{"formula": "rhombohedral CGT (CrGeTe₃)", "sg": "R3̄", "xc": "r2SCAN+rVV10", "G [GPa]": 18.9, "Young's modulus E [GPa]": 46.9, "Poisson's ratio": 0.24, "ρ_calc [g/cm3]": 5.95, "inverse volume compressibility [GPa]": 24.7, "universal anisotropy index A^U": 3.5, "lab value": "density 6.091 g/cm³ (trigonal, 293 K, calculated from X-ray cell), bulk modulus 48 GPa (298 K, Birch-Murnaghan fit with pressure derivative 4, high-pressure XRD)"}
{"formula": "Rh2In2Ga", "sg": "Immm", "xc": "r²SCAN", "G [GPa]": 54.9, "Young's modulus E [GPa]": 145, "Poisson's ratio": 0.32, "ρ_calc [g/cm3]": 9.55, "inverse volume compressibility [GPa]": 133, "universal anisotropy index A^U": 0.55}
{"formula": "orthorhombic ZrSnTe₃", "sg": "Pnma", "xc": "r2SCAN+rVV10", "G [GPa]": 14.3, "Young's modulus E [GPa]": 35.6, "Poisson's ratio": 0.25, "ρ_calc [g/cm3]": 5.96, "inverse volume compressibility [GPa]": 22.4, "universal anisotropy index A^U": 1.0}
{"formula": "orthorhombic Nb₂O(PO₄)₂", "sg": "Cmce", "xc": "r²SCAN", "G [GPa]": 70.1, "Young's modulus E [GPa]": 184, "Poisson's ratio": 0.32, "ρ_calc [g/cm3]": 3.96, "inverse volume compressibility [GPa]": 164, "universal anisotropy index A^U": 0.93}
{"formula": "tetragonal YMnSi", "sg": "P4/nmm", "xc": "r²SCAN", "G [GPa]": 66.1, "Young's modulus E [GPa]": 158, "Poisson's ratio": 0.19, "ρ_calc [g/cm3]": 4.93, "inverse volume compressibility [GPa]": 86.0, "universal anisotropy index A^U": 0.10}
{"formula": "orthorhombic AlPSe₄", "sg": "I222", "xc": "r2SCAN+rVV10", "G [GPa]": 7.1, "Young's modulus E [GPa]": 18.5, "Poisson's ratio": 0.30, "ρ_calc [g/cm3]": 3.70, "inverse volume compressibility [GPa]": 12.1, "universal anisotropy index A^U": 13}
{"formula": "orthorhombic NbFeRhPt", "sg": "Pmmm", "xc": "r²SCAN", "G [GPa]": 124, "Young's modulus E [GPa]": 316, "Poisson's ratio": 0.27, "ρ_calc [g/cm3]": 12.8, "inverse volume compressibility [GPa]": 231, "universal anisotropy index A^U": 0.55}
{"formula": "triclinic Ag₂NiGeS₄", "sg": "P1", "xc": "r²SCAN", "G [GPa]": 17.3, "Young's modulus E [GPa]": 47.6, "Poisson's ratio": 0.38, "ρ_calc [g/cm3]": 4.74, "inverse volume compressibility [GPa]": 64.2, "universal anisotropy index A^U": 1.2}